First-principles data

ZrC [Fm-3m], dissolved Y, rich limits set by the pure elements or spontaneous vacancies, ignoring other compounds by r2SCAN (remark: this method missed its lab check; this route is in doubt) → Zr-rich equilibrium activation enthalpy of diffusion via V_Zr, with its most stable site as the zero of energy 11.62 eV, Q (V_Zr mechanism, equilibrium, C-rich, from the most stable site) 10.48 eV